## amorphous InGaO_x (In/Ga = 1/5), O atom (bonded to 3 Ga; 2.46 Å from the defect) at an O vacancy (charge 0; the missing O was bonded to 3 Ga; nearest metals Ga at 1.9 Å, Ga at 2.2 Å, Ga at 2.4 Å, Ga at 2.6 Å and Ga at 3.9 Å)
LAK on r2SCAN geometries results
remark: such values missed their lab check; a learned potential made the glass
¹⁷O quadrupolar coupling constant C_Q: 4.53 MHz